DFT results

monoclinic HfO₂, Si_Hf-Zr_Hf pair, charge -1, spin 1/2, about C1 symmetry, nucleus: Si with 3 O at 1.67 to 1.70 Å, part of the defect and with the most spin
functional: HSE06
remark: the isotropic part lacks core polarization
²⁹Si Fermi contact term: -1745 MHz
axial spin-dipolar term b of the ²⁹Si A-tensor (A∥ = a_iso + 2b): -60.2 MHz

4H-SiC, Cl_C-Nᵢ pair, 4H polytype, charge -1, spin 1/2, on the hexagonal site of C, about Cs symmetry, nucleus: Si with 4 C at 1.84 to 1.90 Å and 1 Si at 2.51 Å, 2.51 Å from the atom with the most spin, mean of 2 alike
functional: DD-PBE0 on HSE06 geometries
remark: rough, as it's sensitive to the k-mesh; the isotropic part lacks core polarization
²⁹Si Fermi contact term: -28.7 MHz
axial spin-dipolar term b of the ²⁹Si A-tensor (A∥ = a_iso + 2b): -1.28 MHz

beta-Si₃N₄ [P6₃/m, #176], Ag_Si center, charge 0, spin 3/2, about Cs symmetry, nucleus: Si with 4 N at 1.72 to 1.73 Å, 1.73 Å from the atom with the most spin, the lower in axial coupling's size of 2 such
functional: HSE06
remark: the isotropic part lacks core polarization
²⁹Si Fermi contact term: 7.50 MHz
axial spin-dipolar term b of the ²⁹Si A-tensor (A∥ = a_iso + 2b): -0.43 MHz

zinc-blende SiGe, Hg_Si center, an ordered alloy, charge +1, spin 3/2, about Td symmetry, nucleus: Si with 4 Ge at 2.40 Å, 7.87 Å from the atom with the most spin, mean of 12 alike
functional: PBEsol on HSE06 geometries
remark: the ground state is unsure; probably depends on the cell's size; sensitive to the k-mesh; the isotropic part lacks core polarization
²⁹Si Fermi contact term: -1.71 MHz
axial spin-dipolar term b of the ²⁹Si A-tensor (A∥ = a_iso + 2b): -0.79 MHz

low quartz (SiO₂), Hf_Si-S_O pair, charge -1, spin 1/2, about C1 symmetry, nucleus: Si with 4 O at 1.60 to 1.62 Å, 4.89 Å from the atom with the most spin
functional: r2SCAN on HSE06 geometries
remark: this charge is never the stable one; the isotropic part lacks core polarization
²⁹Si Fermi contact term: -43.1 MHz
axial spin-dipolar term b of the ²⁹Si A-tensor (A∥ = a_iso + 2b): -1.81 MHz

diamond cubic Si, Zn_Si-Niᵢ pair, charge -1, spin 1/2, about Cs symmetry, nucleus: Si with 4 Si at 2.33 to 2.36 Å, 4.52 Å from the atom with the most spin, mean of 2 alike
functional: PBEsol on HSE06 geometries
remark: the isotropic part lacks core polarization
²⁹Si Fermi contact term: -24.4 MHz
axial spin-dipolar term b of the ²⁹Si A-tensor (A∥ = a_iso + 2b): -3.16 MHz

hexagonal La₂O₃ [P-3m1, #164], Si_La-Sr_La pair, charge +1, spin 1/2, about C1 symmetry, nucleus: Si with 4 O at 1.65 to 1.67 Å, part of the defect, 3.4 Å from the atom with the most spin
functional: HSE06
remark: a lower, rearranged state exists; the isotropic part lacks core polarization
²⁹Si Fermi contact term: 2.68 MHz
axial spin-dipolar term b of the ²⁹Si A-tensor (A∥ = a_iso + 2b): -0.43 MHz

zircon-type ZrSiO₄, P_Si-Y_Zr pair, charge +1, spin 1/2, about Cs symmetry, nucleus: Si with 4 O at 1.59 to 1.69 Å, 1.69 Å from the atom with the most spin
functional: r2SCAN on HSE06 geometries
remark: the isotropic part lacks core polarization
²⁹Si Fermi contact term: 23.3 MHz
axial spin-dipolar term b of the ²⁹Si A-tensor (A∥ = a_iso + 2b): 0.61 MHz

sinoite (Si₂N₂O), Al_Si-B_Si pair, charge -1, spin 1/2, about C1 symmetry, nucleus: Si with 1 O at 1.62 Å and 3 N at 1.70 to 1.77 Å, 1.77 Å from the atom with the most spin
functional: HSE06
remark: the isotropic part lacks core polarization
²⁹Si Fermi contact term: 30.8 MHz
axial spin-dipolar term b of the ²⁹Si A-tensor (A∥ = a_iso + 2b): 0.37 MHz

zinc-blende GaP [F-43m, #216], Si_Ga-V_Ga pair, charge -1, spin 1/2, about C1 symmetry, nucleus: Si with 4 P at 2.22 to 2.30 Å, part of the defect, 4.54 Å from the atom with the most spin
functional: PBEsol on HSE06 geometries
remark: the isotropic part lacks core polarization
²⁹Si Fermi contact term: 1.74 MHz
axial spin-dipolar term b of the ²⁹Si A-tensor (A∥ = a_iso + 2b): -0.15 MHz